DFT results

With HSE06 on r2SCAN geometries, we obtain for an O atom (bonded to 2 In and 1 Ga; 2.77 Å from the defect) at two interstitial H from a split H2 (charge 0; as one H on metal and a hydroxyl; the metals nearest to either H are In at 1.7 Å, Ga at 2.5 Å, In at 2.7 Å, In at 2.8 Å and In at 3.0 Å) in a-In-Ga-O (cation ratio In:Ga = 2:1) (remark: such values missed their lab check; a learned potential made the glass) a quadrupole coupling C_Q of ¹⁷O of 4.91 MHz.
Calculations on In-site-doped InAs (F-43m) with 2.8×10²⁰ Hg atoms per cm³ (1.56% of that sublattice) (periodic array of neutral dopants, at the undoped r2SCAN+rVV10 lattice, no spin-orbit coupling) with LAK on r2SCAN geometries (remark: not checked against measurements) yield a Fermi level below the valence band edge (undoped host with as many holes in rigid bands) of 0.111 eV and a density of states at the Fermi level (undoped host with as many holes in rigid bands) of 3.8e+21 per eV per cm³.